Computed values

compound; symmetry; method; result
trigonal In3Pd2Cu; P-3m1, no. 164; HSE06; bulk modulus 113 GPa
tetragonal Zn4MgS5; I-4m2, no. 119; r2SCAN; "density 3.674 g/cm³; mean distance to the nearest neighbour 2.349 Å; lattice constant a 3.845 Å; lattice constant c 27.28 Å; mean distance from the S site to its 4 nearest neighbours 2.358 Å"